DFT results

crystal & system & theory & remark & result \\
\hline
the reaction Rh(acac)(cod)* → Rh(cyclo[CH2CH2CHCHCH2CHCHCH])(acac)* + H* on Rh(111) precovered with 4.5 C2H5 per nm² & 1.57 nm² cell, acac: acetylacetonate, cod: 1,5-cyclooctadiene & rev-vdW-DF2 & this method missed its lab check on clean surfaces' barriers & activation barrier from the adsorbed reactant 0.85 eV \\
reaction CH3OH* → CH3* + OH* on Ru(10-15) precovered with 2.4 Me-amd per nm² & 1.69 nm² cell, Me-amd: N,N'-dimethylacetamidinate & rev-vdW-DF2 & this method missed its lab check on clean surfaces' barriers & activation barrier from the adsorbed reactant 1.46 eV; reverse activation barrier from the separately adsorbed products 2.30 eV; energy of the transition state relative to the gas-phase reactant 0.77 eV \\
reaction Ir(EtCp)(chd)* → Ir(chd)* + (EtCp)* on Ir(111) precovered with 5.6 CO per nm² & 1.61 nm² cell, chd: 1,3-cyclohexadiene & rev-vdW-DF2 & this method missed its lab check on clean surfaces' barriers; DFT didn't follow the whole path; the saddle is mainly another motion than the bond's breaking & activation barrier from the adsorbed reactant 0.56 eV \\
loss of one O atom from adsorbed MoO$_2$F$_2$ to the Mo(110) surface, leaving MoOF$_2$* and O*, at a C$_2$H$_5$ precoverage of 3.6 per nm² & surface cell area 1.12 nm² & RPBE//rev-vdW-DF2 & the layer rearranges into a higher form than its reference, and a lower one may exist & activation barrier from the adsorbed reactant 0.20 eV; energy of the transition state relative to the gas-phase reactant -1.84 eV \\
the reaction Al(N(CH3)2)* → Al* + N(CH3)2* on Al/Cu-terminated η2-CuAl(001) (axes b < c < a) & - & optB88-vdW//rev-vdW-DF2 & the same calculation in rev-vdW-DF2 missed its lab check & activation barrier from the adsorbed reactant 0.87 eV \\
reaction Al(iPr-amd)(CH3)2* → Al(iPr-amd)(CH3)* + CH3* on Al-terminated NiAl(100) & iPr-amd: N,N'-diisopropylacetamidinate & RPBE//rev-vdW-DF2 & the reactant is unbound in this method, so this means little & activation barrier from the adsorbed reactant 0.42 eV \\
Ru(CH$_3$CH(CH$_2$)CH$_3$)Cl$_3$_ads → Ru(CH$_3$C(CH$_2$)CH$_3$)Cl$_3$_ads + H_ads on Al/Ru-terminated RuAl(110) & - & r2SCAN+rVV10//rev-vdW-DF2 & the same calculation in rev-vdW-DF2 missed its lab check; close to its periodic image, so may depend on the cell's size; the slab's lower magnetic state isn't used & activation barrier from the adsorbed reactant 0.57 eV \\